Calculated properties

the gas-phase ion-pair formation e⁻ + GaCl2(NMe2) → GaCl(NMe2)⁺ + Cl⁻ + e⁻ | r2SCAN-D4//ωB97X-D3(BJ) (remark: not checked against measurements) | thermochemical threshold energy at 0 K: 8.06 eV
gas-phase dissociative ionization e⁻ + ZnH(NEtMe) → ZnH⁺ + NEtMe + 2 e⁻ | B2GP-PLYP-D3(BJ)//ωB97X-D3(BJ) (remark: not checked against measurements) | thermochemical threshold energy at 0 K: 10.91 eV
gas-phase dissociative ionization e⁻ + In(allyl)Me → InMe + allyl⁺ + 2 e⁻ | CCSD(T)//ωB97X-D3(BJ) (remark: not checked against measurements) | thermochemical threshold energy at 0 K: 8.60 eV
ionizing collision of an electron with a free AsFBr molecule producing AsBr + F⁺ + 2e | ωB97M-V//ωB97X-D3(BJ) (remark: not checked against measurements) | thermochemical threshold energy at 0 K: 21.76 eV
gas-phase dissociative ionization e⁻ + SiEt4 → SiEt3⁺ + C2H5 + 2 e⁻ | ωB97M-V//ωB97X-D3(BJ) (remark: not checked against measurements) | thermochemical threshold energy at 0 K: 9.69 eV
the gas-phase dissociative ionization e⁻ + MoOCl(NEtMe) → MoCl(NEtMe)⁺ (rearranged) + O + 2 e⁻ | PBE0-D3(BJ)//ωB97X-D3(BJ) (remark: not checked against measurements; a ground state's spin is unsure) | thermochemical threshold energy at 0 K: 12.97 eV
I atom elimination from GeH₂I₂ upon gas-phase electron capture to leave the GeH₂I⁻ anion | B2GP-PLYP-D3(BJ)//ωB97X-D3(BJ) (remark: not checked against measurements) | thermochemical threshold energy at 0 K: 0.29 eV
gas-phase dissociative electron attachment e⁻ + triaz → (CH3)2CHNNNC(CH3)2 + H⁻, parent molecule: the neutral radical of the 1,3-diisopropyltriazenido ligand | ωB97M-V//ωB97X-D3(BJ) (remark: not checked against measurements) | thermochemical threshold energy at 0 K: 0.69 eV
gas-phase dissociative ionization e⁻ + aniline → C6H6N (SMILES [NH]c1ccccc1) + H⁺ + 2 e⁻ | ωB97M-V//ωB97X-D3(BJ) | thermochemical threshold energy at 0 K: 17.34 eV
H atom elimination from TaHCl₄ upon gas-phase electron capture to leave the TaCl₄⁻ anion | CCSD(T)//ωB97X-D3(BJ) (remark: not checked against measurements; a ground state's spin is unsure) | thermochemical threshold energy at 0 K: 0.66 eV
gas-phase dissociative electron attachment e⁻ + SiH2(OEt) → SiH2⁻ + OEt | CCSD(T)//ωB97X-D3(BJ) (remark: not checked against measurements; a structure keeps a stray imaginary mode) | thermochemical threshold energy at 0 K: 2.66 eV
O atom elimination from PtOF₂ upon gas-phase electron capture to leave the PtF₂⁻ anion | B2GP-PLYP-D3(BJ)//ωB97X-D3(BJ) (remark: not checked against measurements) | thermochemical threshold energy at 0 K: -0.79 eV
the gas-phase dissociative ionization e⁻ + AlMe(nPr) → Al(nPr)⁺ + CH3 + 2 e⁻ | ωB97M-V//ωB97X-D3(BJ) (remark: not checked against measurements) | thermochemical threshold energy at 0 K: 9.10 eV
the gas-phase dissociative electron attachment e⁻ + PCl → P⁻ + Cl | B2GP-PLYP-D3(BJ)//ωB97X-D3(BJ) (remark: not checked against measurements) | thermochemical threshold energy at 0 K: 2.61 eV
the gas-phase dissociative electron attachment e⁻ + AlH3(C2H4) → AlH2(C2H4) + H⁻ | ωB97M-V//ωB97X-D3(BJ) (remark: not checked against measurements) | thermochemical threshold energy at 0 K: 2.10 eV
reaction PtO₃(g) + e⁻ → PtO₂⁺(g) + O⁻(g) + e⁻ | ωB97M-V//ωB97X-D3(BJ) (remark: not checked against measurements; unsure, as CCSD(T) disagrees; the double hybrid and the other functionals disagree; spin-contaminated) | thermochemical threshold energy at 0 K: 12.18 eV